## reaction Ru(PhEt)(chd)* → Ru(cyclo[C(CH2CH2)CHCHCHCHCH])(chd)* + H* on Ru(10-15) precovered with 11.8 H per nm², 1.69 nm² cell, PhEt: ethylbenzene, chd: 1,3-cyclohexadiene
harmonic transition-state theory on optB88-vdW//rev-vdW-DF2 results
remark: the same calculation in rev-vdW-DF2 missed its lab check on clean surfaces' barriers; an adsorbate's ring lies on the surface, and has nearly left its metal; may be too fast, as any rise to the separated fragments isn't counted
log10 of the forward rate constant in s⁻¹ (200 °C): 3.3
log10 of the forward rate constant in s⁻¹ (300 °C): 4.8
log10 of the forward rate constant in s⁻¹ (400 °C): 5.9

## amorphous In-Ga-Zn oxide (In:Ga:Zn = 10:1:1), Ga atom (bonded to 4 O; 3.89 Å from the defect) at an O vacancy (charge +2; the missing O was bonded to 4 In; nearest metals In at 2.1 Å, In at 2.4 Å, In at 2.4 Å, In at 2.7 Å and In at 3.6 Å)
LAK on r²SCAN geometries results
remark: such values missed their lab check; a learned potential made the glass
quadrupole coupling C_Q of ⁷¹Ga: -15.5 MHz

## W-site Ca in free-standing 2H-WSe2 single layer
rev-vdW-DF2 results
remark: such values missed their lab check
transition level above valence band (-1/-2): 1.58 eV
transition level below conduction band (-1/-2): 0.02 eV
transition level relative to the vacuum level (-1/-2): -3.73 eV

## m-ZrO2, Ti–F defect pair (Ti_Zr–F_i), charge -2, spin 1/2, about C1 symmetry, nucleus: Ti with 7 O at 1.97 to 2.44 Å, part of the defect and with the most spin
r²SCAN on HSE06 geometries results
remark: transition-metal guests' couplings missed their lab check; much of the isotropic part may be the PAW potential's error; the orbital term is left out, and may be large; in a test radical the isotropic part was over 25% off the all-electron value
isotropic ⁴⁷Ti hyperfine coupling a: 20.7 MHz

## GaP, Mn replacing Ga (Mn_Ga)
DFT-HSE06 results
remark: may be too deep; less sure for a partly filled d or f shell; this method missed its lab check
transition level above valence band (0/-1): 0.37 eV
transition level below conduction band (0/-1): 1.89 eV
expt.: GaP (F-43m): defect level above the valence band = 400 meV, or 0.4 eV (for Mn, acceptor, Ga site)

## Si0.5Ge0.5(100)-(2×1):H (one H per dimer atom), etch step (*Ge)(*GeH)(*Si)SiH + F2(g) → (*Ge)(*GeH)SiHF + *SiF (F2 breaking the Si-Si back bond), silicon atom with starting bonds of 1.49 Å to hydrogen, 2.36 Å to silicon and 2.40 and 2.45 Å to germanium, losing the 2.36 Å bond, 1.22 nm² simulation cell
r²SCAN+rVV10 results
remark: its k-points omit Γ, so the gap may be too wide; one random arrangement of the alloy
highest occupied level of the slab (before the step, relative to vacuum): -5.06 eV
lowest unoccupied level of the slab (before the step, relative to vacuum): -3.38 eV
highest occupied level of the slab (after the step, with any gaseous product gone, relative to vacuum): -5.32 eV
lowest unoccupied level of the slab (after the step, with any gaseous product gone, relative to vacuum): -3.57 eV

## a-SiO2 terminated by OH at an areal density of 4.1 nm⁻², band of the C-C stretch of CH3 bonded to C (mixed with the N-C stretch of CH2 bonded to C and N; the lower in wavenumber of 2 such; one mode per cell) at the reacting site after the step O-H* + (O)2Hf(NEtMe)2* → (O)3Hf(NEtMe)* + HNEtMe (earlier: Hf(NEtMe)4 binds at O-H and loses NEtMe as HNEtMe, then the grafted group loses NEtMe as HNEtMe to another O-H), in-plane cell area of 1.5 nm²
r²SCAN+rVV10 results
remark: not checked against measurements; one small patch, and a learned potential made the glass; the product may have lower forms
infrared intensity (per cell, field normal to the surface): 35 km/mol

## amorphous multicomponent oxide with In, Ga and Zn cations in a mole ratio of 5:1:3, In atom (bonded to 5 O; to 7 O without the defect; 3.69 Å from the defect) at interstitial H (charge -1; as a hydroxyl; nearest metals Ga at 2.3 Å, Zn at 2.4 Å, In at 2.7 Å, Zn at 2.8 Å and In at 2.9 Å)
LAK on r²SCAN geometries results
remark: such values missed their lab check, which had only other elements; a learned potential made the glass; it may ionize in a larger cell; metals trap two of the electrons, and in HSE06 such forms are almost never as stable as charge +1; includes a lasting rearrangement of the glass
quadrupole coupling C_Q of ¹¹⁵In: -197 MHz